Q: What does r2SCAN meta-GGA give for MnB₂O₄ [I-4]?
A: The largest local moment is 4.13 μ_B, the net magnetization is 0.00 T and the magnetic energy difference ΔE = E_other − E_FM (lowest-energy other order) is -22 meV per magnetic atom.

Q: What does r²SCAN+rVV10 give for Ru₂TiSb [I4/mmm] (remark: the magnetic order is undecided)?
A: The largest local moment is 0.47 μ_B, the net magnetization is 0.19 T, the spin polarization ratio at the Fermi energy (absolute value) is 88 % and the magnetic energy difference ΔE = E_other − E_FM (lowest-energy other order) is 2 meV per magnetic atom.

Task: estimate the DFT (PBE) result for Gd₄P₂Se₃ [Immm].
Answer: largest local moment 6.91 μ_B, net magnetization 0.00 T and magnetic energy difference ΔE = E_other − E_FM (lowest-energy other order) -5 meV per magnetic atom

Q: What does r²SCAN+rVV10 give for Lu₂OsCl₂ [R-3m]?
A: The largest local moment is 0.10 μ_B, the net magnetization is 0.07 T, the spin polarization ratio at the Fermi energy (absolute value) is 14 % and the magnetic energy difference ΔE = E_other − E_FM (lowest-energy other order) is 10 meV per magnetic atom.